Task: estimate the DFT-LDA result for rhombohedral InCaI3 in R3m.
Answer: electron effective mass 0.72 mₑ

Q: What does SCAN give for Al2TeO6 in P-31m?
A: The electron effective mass is 0.35 mₑ.

Q: What does r2SCAN+D3(BJ) give for orthorhombic silicon(IV) selenide in Ibam (+1.5% [100] uniaxial strain, lateral dimensions fixed) (remark: doubtful: it relaxed to a cell whose proportions differ from the given one's by over 8%)?
A: The electron effective mass is 0.70 mₑ.

Q: What does DFT (r2SCAN) give for trigonal ordered Mg0.25Cd0.5Hg0.25S in P3m1?
A: The electron effective mass is 0.15 mₑ.

Task: estimate the DFT (r2SCAN) result for beta-CuCNS in R3m (+1.6% [11-20] uniaxial strain, lateral dimensions fixed) (remark: doubtful).
Answer: electron effective mass 1.67 mₑ

Q: What does DFT-LDA give for monoclinic ordered Hf0.5Zr0.5S1.25Se0.75 in Pm (shear strain of +4.5% between the [100] and [010] directions) (remark: doubtful: the gap is so narrow that the bands may be inverted)?
A: The electron effective mass is 0.40 mₑ.

Q: What does DFT (PBEsol) give for tetragonal Al2YIn2N5 in I-4m2?
A: The electron effective mass is 0.16 mₑ.

Task: estimate the HSE06+D3 result for orthorhombic selenious anhydride in P2_12_12_1 (shear strain of +2.4% between the [100] and [001] directions).
Answer: electron effective mass 1.28 mₑ

Q: What does mBJ give for orthorhombic B5NPAs3 in Imm2?
A: The electron effective mass is 0.35 mₑ.

Q: What does r2SCAN+rVV10 give for 1T-HfSe2 in P-3m1 (+4.5% uniaxial strain along [1-100])?
A: The electron effective mass is 0.48 mₑ.

Task: estimate the rVV10 result for trigonal ZrSn2SSe5 in P3m1.
Answer: electron effective mass 0.43 mₑ

Task: estimate the DFT (PBEsol) result for orthorhombic HfY2O5 in Cmcm (-1.2% (001) biaxial strain).
Answer: electron effective mass 0.50 mₑ

Task: estimate the HSE06+D3 result for monoclinic C7H4BrNS in P2_1 (external pressure of 3 GPa).
Answer: electron effective mass 1.62 mₑ

Task: estimate the DFT (PBEsol) result for monoclinic Al4BaO7 in C2/c.
Answer: electron effective mass 0.41 mₑ

Task: estimate the DFT (PBEsol) result for LuZnF5 in C2/c.
Answer: electron effective mass 0.52 mₑ

Q: What does DFT (PBEsol) give for trigonal ordered BaAl0.5Ga0.5SnH in P3m1 (remark: doubtful)?
A: The electron effective mass is 0.08 mₑ.

Task: estimate the HSE06+D3 result for SeO3 in Ama2.
Answer: electron effective mass 0.62 mₑ

Task: estimate the DFT-LDA result for orthorhombic InTlNa2Cl4 in Imma.
Answer: electron effective mass 0.56 mₑ

Task: estimate the DFT-LDA result for trigonal BeNa2GeAs2 in P3m1.
Answer: electron effective mass 0.32 mₑ

Task: estimate the HSE06+D3(BJ) result for triclinic PdTe2Br6 in P-1 (external pressure of 8 GPa).
Answer: electron effective mass 0.45 mₑ

Q: What does LAK give for cubic BiScCaRaO6 in F-43m (remark: doubtful)?
A: The electron effective mass is 0.54 mₑ.

Q: What does DFT (r2SCAN) give for trigonal BiMgRbCl6 in P312?
A: The electron effective mass is 1.37 mₑ.

Q: What does DFT (PBEsol) give for rhombohedral Be3MgSeTe3 in R3m?
A: The electron effective mass is 0.37 mₑ.

Task: estimate the DFT (PBEsol) result for SrBa2Te3 in P-3m1 (on the lattice of SrPb2Te3).
Answer: electron effective mass 0.29 mₑ

Q: What does rVV10 give for C20H12F2N4O4 in C2/c (+1.5% biaxial strain in the (100) plane) (remark: doubtful)?
A: The electron effective mass is 9.20 mₑ.

Q: What does hybrid DFT (HSE06) give for monoclinic Sc3LuLi4Te8 in C2/m?
A: The electron effective mass is 0.39 mₑ.

Task: estimate the rVV10 result for triclinic C54H58Sn2 in P-1 (remark: doubtful).
Answer: electron effective mass 1.32 mₑ

As measured, unstrained InP (zincblende, F-43m) has an electron mass of 0.077 m_e (300 K).
Q: What does PBEsol+D3 give for indium monophosphide (shear strain of +6.75% between the [001] and [110] directions)?
A: The electron effective mass is 0.05 mₑ.

Q: What does DFT (r2SCAN) give for monoclinic ordered Ge0.75Si0.25 in C2/m (remark: doubtful)?
A: The electron effective mass is 0.23 mₑ.

Q: What does LAK give for Li2MgI4 in Cmmm?
A: The electron effective mass is 0.45 mₑ.

Q: What does r2SCAN+D3(BJ) give for triclinic C7H5Br2NO2 in P-1 (uniaxial [001] strain of -3%) (remark: doubtful)?
A: The electron effective mass is 6.13 mₑ.

Q: What does DFT (r2SCAN) give for triclinic MgSb4O8 in P-1?
A: The electron effective mass is 1.09 mₑ.